formula  case  method  remark  C 1s BE shift from C coordinated to H and 2 C in gaseous aniline (bonds to heavy atoms 1.39 and 1.39 Å), aligned to the vacuum level by adding the WF of the adsorbate-free surface [eV]  initial-state part of the C 1s shift (relative to C bonded to H and 2 C in gaseous aniline, 1.39 and 1.39 Å from its heavy neighbours, after adding the adsorbate-free surface's work function) [eV]  final-state (screening) part of the C 1s shift (relative to C bonded to H and 2 C in gaseous aniline, 1.39 and 1.39 Å from its heavy neighbours, after adding the adsorbate-free surface's work function) [eV]
bare Co(0001) surface  C atom (bonded to H and 2 C) of intact adsorbed aniline, adsorbed at a surface density of 1.19 × 10¹⁴ per cm²  r2SCAN ΔSCF on r2SCAN+rVV10 geometries  not checked against measurements  -0.32  2.69  -3.01